Computed values

compound & space group & case & theory & remark & result \\
\hline
monoclinic Bi$_2$Se$_3$ (bismuth selenide) & C2/m, No. 12 & - & r²SCAN with spin–orbit coupling & The undoped crystal's own electrons and holes change the coefficient by 10 μV/K or more up to 10¹⁹ per cm³ at 600 K and up to 10²⁰ at 900 K, and the second set's often at heavier doping and lower temperature too. Those values, of which some even have their sign reversed, hang on the gap, and on giving electrons and holes the same relaxation time. r2SCAN usually makes a gap too narrow. HSE06 gives these bands a gap of 0.57 eV & undoped conductivity over relaxation time (300 K) 0.0014 ×10¹⁸ per Ω m s; undoped conductivity over relaxation time (600 K) 0.17 ×10¹⁸ per Ω m s; undoped conductivity over relaxation time (900 K) 1.1 ×10¹⁸ per Ω m s \\
hexagonal ZrS$_2$ (zirconium disulfide) & P6$_3$mc, No. 186 & - & r²SCAN+rVV10 and r²SCAN & - & elastic constant (C11) 141 GPa; elastic constant (C12) 29.1 GPa; elastic constant (C13) 9.4 GPa; elastic constant (C33) 34.1 GPa; elastic constant (C44) 6.5 GPa \\
tetragonal barium yttrium fluoride (Ba$_3$Y$_2$F$_{12}$) & P4/mbm, No. 127 & evaluated at temperature T = 300 K & r2SCAN meta-GGA & - & lattice thermal conductivity (a) 1.0 W/(m K); lattice thermal conductivity (b) 1.0 W/(m K); lattice thermal conductivity (c) 1.2 W/(m K) \\
trigonal Ba$_3$CaTa$_2$O$_9$ (barium calcium tantalate) & P-3m1, No. 164 & electrons as charge carriers & r²SCAN with spin–orbit coupling & - & Seebeck coefficient at 900 K (doping 1e+18 per cm³) -725 μV/K; Seebeck coefficient at 900 K (doping 1e+19 per cm³) -528 μV/K; Seebeck coefficient at 900 K (doping 1e+20 per cm³) -336 μV/K; Seebeck coefficient at 900 K (doping 1e+21 per cm³) -163 μV/K \\
CsDySiS4 & P212121 & - & r²SCAN+rVV10 and r²SCAN & - & largest longitudinal e 0.01 C/m²; largest longitudinal d 0.2 pC/N; largest shear d 2.8 pC/N; size of hydrostatic d 0.0 pC/N; largest longitudinal g 2.1 mV m/N; largest thickness coupling k2 0.0 % \\
cubic BaZrO3 & Pm-3m & electrons & HSE06 with spin–orbit coupling & - & Seebeck coefficient at 600 K (doping 1e+18 per cm³) -627 μV/K; Seebeck coefficient at 600 K (doping 1e+19 per cm³) -429 μV/K; Seebeck coefficient at 600 K (doping 1e+20 per cm³) -240 μV/K; Seebeck coefficient at 600 K (doping 1e+21 per cm³) -90 μV/K \\
hexagonal V$_2$Sr$_3$O$_3$S$_4$ & P6$_3$, No. 173 & evaluated at temperature T = 600 K & r2SCAN meta-GGA & - & lattice thermal conductivity 0.83 W/(m K); isotopically pure lattice thermal conductivity 0.84 W/(m K); lattice thermal conductivity in 100 nm grains 0.76 W/(m K); lattice thermal diffusivity 0.42 mm²/s; isochoric heat capacity 1.98 MJ/(m³ K); heat capacity weighted anharmonic linewidth percent of frequency 6.1 \\
Ca3Ge2As4 & P21/c & - & r²SCAN with spin–orbit coupling & The undoped crystal's own electrons and holes change the coefficient by 10 μV/K or more up to 10¹⁸ per cm³ at 900 K, and the second set's often at heavier doping and lower temperature too. Those values hang on the gap, and on giving electrons and holes the same relaxation time. r2SCAN usually makes a gap too narrow. In the DFT code and without spin-orbit coupling, HSE06 gives these bands a gap of 1.22 eV & undoped conductivity over relaxation time (best conducting, 600 K) 0.0015 ×10¹⁸ per Ω m s; undoped conductivity over relaxation time (best conducting, 900 K) 0.049 ×10¹⁸ per Ω m s; undoped conductivity over relaxation time (second, 600 K) 0.00071 ×10¹⁸ per Ω m s; undoped conductivity over relaxation time (second, 900 K) 0.024 ×10¹⁸ per Ω m s; undoped conductivity over relaxation time (third, 600 K) 0.00060 ×10¹⁸ per Ω m s; undoped conductivity over relaxation time (third, 900 K) 0.017 ×10¹⁸ per Ω m s \\
triclinic NbCuO$_3$F & P-1, No. 2 & evaluated at temperature T = 300 K & r2SCAN meta-GGA & - & lattice thermal conductivity within one 100 nm grain (a) 5.7 W/(m K); lattice thermal conductivity within one 100 nm grain (b) 3.8 W/(m K); lattice thermal conductivity within one 100 nm grain (c) 5.9 W/(m K) \\
La2Cu2O5 & P42/m & at 300 K & r2SCAN meta-GGA & - & cubic forces at classical thermal displacements percent of harmonic 17; four phonon percent of heat carrying phonons scattering 3; tunnelling percent of conductivity 6 \\
monoclinic ordered Sc$_{0.125}$Al$_{0.875}$N & Cm, No. 8 & - & r2SCAN meta-GGA & - & largest shear thickness coupling k2 9.8 %; largest clamped film e31f 1.29 C/m²; largest harvesting figure 17.1 GPa \\
Ba2CePtO6 & Fm-3m & at 600 K & r2SCAN meta-GGA & - & median free path (heat carriers) 3.7 nm; median speed (heat carriers) 2.7 km/s; median lifetime (heat carriers) 2.0 ps \\
tetragonal calcium nickel nitride (Ca$_2$NiN$_2$) & I4/mmm, No. 139 & - & r²SCAN and HSE06 & - & strongest infrared line 739 cm-1; strongest infrared line's intensity 1987 km/mol; total infrared intensity 4312 km/mol; highest polar longitudinal frequency 859 cm-1 \\
SrZnOTe & P63mc & at 300 K & r2SCAN meta-GGA & - & frequency below which heat is carried in 100 nm grains (50%) 62 cm-1; frequency below which heat is carried in 100 nm grains (90%) 129 cm-1 \\
Cs2PtF6 & P-3m1 & electrons & HSE06 with spin–orbit coupling & The electrons are so heavy that they may hop rather than move in bands, which the calculation assumes & Seebeck coefficient at 300 K (doping 1e+18 per cm³) -742 μV/K; Seebeck coefficient at 300 K (doping 1e+19 per cm³) -544 μV/K; Seebeck coefficient at 300 K (doping 1e+20 per cm³) -346 μV/K; Seebeck coefficient at 300 K (doping 1e+21 per cm³) -154 μV/K \\
monoclinic SnGeO$_3$ & C2/c, No. 15 & evaluated at temperature T = 300 K & r2SCAN meta-GGA & - & cubic forces at classical thermal displacements percent of harmonic 16; four phonon percent of heat carrying phonons scattering 17; tunnelling percent of conductivity 17 \\
HgRhF6 & R-3 & - & r2SCAN meta-GGA & without LO-TO splitting & top optical phonon 584 cm⁻¹ \\
orthorhombic thulium copper sulfide (TmCuS$_2$) & Pnma, No. 62 & - & r2SCAN meta-GGA & - & mean phonon frequency (Tm) 104 cm-1; mean phonon frequency (Cu) 103 cm-1; mean phonon frequency (S) 252 cm-1 \\
ZnInCrSe4 & Imma & at 600 K & r2SCAN meta-GGA & - & frequency below which heat is carried (50%) 35 cm-1; frequency below which heat is carried (90%) 106 cm-1 \\
beta-potassium carbonate & - & - & r2SCAN meta-GGA & - & strongest infrared line 1406 cm-1; strongest infrared line's intensity 1296 km/mol; total infrared intensity 3132 km/mol; highest polar longitudinal frequency 1513 cm-1 \\
Ca2LuRuO6 & P21/c & at 300 K & r2SCAN meta-GGA & - & cubic forces at classical thermal displacements percent of harmonic 16; four phonon percent of heat carrying phonons scattering 9; tunnelling percent of conductivity 11 \\
hexagonal WSe$_2$ (tungsten diselenide) & P-6m2, No. 187 & - & HSE06 with spin–orbit coupling & - & undoped carriers of each sign (900 K) 2e+16 per cm³ \\
tetragonal Sr-Pd-Sn compound SrPdSn$_3$ & I4mm, No. 107 & - & r2SCAN meta-GGA & - & thermal pressure at 300 K (a) 2.8 MPa/K; thermal pressure at 300 K (b) 2.8 MPa/K; thermal pressure at 300 K (c) 2.7 MPa/K \\
Dy2CuB8O16 & P21/c & absolute temperature 600 K & r2SCAN meta-GGA & - & median speed (heat carriers along the worst direction) 2.4 km/s; median lifetime (heat carriers along the worst direction) 2.8 ps \\